Computed values

Within hybrid DFT (HSE06), B$_3$N$_2$As [I-4m2] (+2.25% [110] uniaxial strain) is found to have a calculated smallest direct gap of 1.968 eV.
Within evGW0@r2SCAN, CaGe$_3$S$_4$ [Pm] (ε$_{biax}$ = -2.4% in the (010) plane) is found to have a calculated smallest direct gap of 0.890 eV.